compound, symmetry, case, method, remark, "gradient of formation energy against tensile biaxial strain, (001) plane, charge +2, p-type limit (E_F at VBM) [meV/%]", "first derivative of the defect formation energy with respect to tensile strain, [100] uniaxial stress, q = +2, Fermi level pinned at the top of the valence band [meV/%]"
monoclinic HfO2, P21/c, "C on O's site next to N on O's site, in its lowest form at each charge", DD-r2SCAN, the supercell may bias an open shell's anisotropy; not checked against measurements, -50, 5